When monoclinic Co₇Ni₃ [C2/m] is calculated with DFT (PBEsol), the volume is 10.4 Å³ per atom. When hexagonal HfPd₆Ge₆ [P6/mmm] is calculated with hybrid DFT (HSE06), the density of states within about 0.4 eV of the Fermi level is 0.390 states/eV per atom. We ran MACE-MPA-0+D3(BJ) (machine-learned potential) on SrSc2HfO6 [R-3] and found that its shear modulus (Hill average) is 68.71 GPa, its Young's modulus (Hill average) is 175.4 GPa, its elastic constant C11 is 251.6 GPa, its elastic constant C12 is 100.3 GPa, its elastic constant C13 is 62.76 GPa and its elastic constant C33 is 226.7 GPa. We ran hybrid DFT (HSE06) on TaNi [Pm-3m] and found that its volume is 14.2 Å³ per atom. We ran rev-vdW-DF2 on rhombohedral Ge₄OF₆ [R3] and found that its mean electron mass is 2.04 electron masses. We ran PBE0 on tetragonal RbCd₂Zn₂As₃ [P4̄m2] and found that its theoretical smallest direct gap is 1.561 eV. We ran DFT (LDA) on tetragonal LiCd₂GaTe₄ [I4̄] and found that its mean electron mass is 0.11 electron masses. When L12 AlCo₃ (+3% biaxial strain in the (001) plane) is calculated with SCAN, the theoretical band gap is 0.00 eV. We ran DFT (PBEsol) on Ba2NiP2 [I4/mmm] and found that its volume is 30.1 Å³ per atom. We ran DFT (r2SCAN) on hexagonal Ti₃GaN₂ [P6₃/mmc] (at 7.5 GPa) and found that its density of states within about 0.4 eV of the Fermi level is 0.452 states/eV per atom. When rhombohedral Pb₂CdSnS₄ [R3̄m] is calculated with SevenNet-l3i5 (machine-learned potential), the energy of formation is -0.49 eV per atom. When rhombohedral Hf₂PtNiSi₂ [R3m] is calculated with LAK, the energy of formation is -0.88 eV per atom.